Computed values

| compound | case | theory | remark | charge state of lowest formation energy with E<sub>F</sub> at the silicon valence band edge [e] | stable charge state at the Si CBM [e] |
|---|---|---|---|---|---|
| SiO2 on Si(001) under 1.5% biaxial tension | Si dangling bond (backed by three Si, a centre of the Pb family) near the interface, 0.9 Å into the Si from interface 1 | TASK | one site in one model; shallow levels aren't counted | 0.00 | -1 |